Computed values

Q: What does r²SCAN give for the (100) surface of CaRhNiSi2 [I-4m2] (5.9 Å film)?
A: The mean nearest-neighbour (NN) spacing is 2.444 Å, the film thickness (nucleus to nucleus) is 4.188 Å and the shortest nearest-neighbor distance is 2.259 Å.

Task: estimate the r²SCAN result for CuIrO5Sr(010) [C2/c, No. 15] (9.4 Å film).
Answer: mean nearest-neighbour (NN) spacing 1.917 Å, film thickness (nucleus to nucleus) 8.154 Å and shortest nearest-neighbor distance 1.748 Å

Q: What does r²SCAN give for Ba2N(10-11) [R-3m, No. 166] (16.8 Å film)?
A: The mean nearest-neighbour (NN) spacing is 2.671 Å, the film thickness (nucleus to nucleus) is 15.35 Å and the shortest nearest-neighbor distance is 2.568 Å.

Q: What does r²SCAN give for As2W(010) [C2/m, No. 12] (4.9 Å film)?
A: The mean nearest-neighbour (NN) spacing is 2.513 Å, the film thickness (nucleus to nucleus) is 3.714 Å and the shortest nearest-neighbor distance is 2.411 Å.

Task: estimate the PBEsol result for the (100) surface of TbOCl [P4/nmm] (5.8 Å film).
Answer: mean nearest-neighbour (NN) spacing 2.407 Å, film thickness (nucleus to nucleus) 4.040 Å and shortest nearest-neighbor distance 2.161 Å

Q: What does PBEsol give for a slab model of the (001) surface of Ni3P (about 10 Å thick, with Co for the outermost Ni)?
A: The mean nearest-neighbour (NN) spacing is 2.190 Å, the out-of-plane distance between the outermost atoms is 8.717 Å and the nearest-neighbor distance between a substituted site and the rest of the film is 2.131 Å.

Task: estimate the r²SCAN result for AgRuScY(110) [P4mm, No. 99] (7.0 Å film).
Answer: mean nearest-neighbour (NN) spacing 2.765 Å, film thickness (nucleus to nucleus) 5.090 Å and shortest nearest-neighbor distance 2.565 Å

Q: What does r²SCAN give for CeS2(100) [P4/nmm, No. 129] (4.0 Å film)?
A: The mean nearest-neighbour (NN) spacing is 2.738 Å, the film thickness (nucleus to nucleus) is 2.550 Å and the shortest nearest-neighbor distance is 2.738 Å.